crystal & space group & system & method & remark & quadrupole coupling eQVzz/h of ¹¹⁵In [MHz] & net spin on the atom (in its Voronoi cell) [electrons] \\
\hline
bixbyite In$_2$O$_3$ & - & ruthenium substitutional on indium, charge +2, spin 3/2, on the In site with 6 O at a mean 2.18 Å, about S6 symmetry, nucleus: In with 6 O at 2.11 to 2.24 Å, 3.85 Å from the atom with the most spin, mean of 6 alike & DD-PBE0 on HSE06 geometries & - & -139 & 0.002 \\
InGaZnO4 & P2/m & Se on O's site, Ga and Zn ordered in rows, charge +3, spin 1/2, on the O site with 1 Ga and 3 In at a mean 2.15 Å, about C1 symmetry, nucleus: In with 6 O at 2.14 to 2.22 Å, 4.19 Å from the atom with the most spin & PBEsol on HSE06 geometries & this charge is never the stable one & 127 & 0.010 \\